Compound  Space group  Functional  Total magnetic moment per atom [μB/atom]
KRe7O17(PO4)2  Cm  r²SCAN  0.0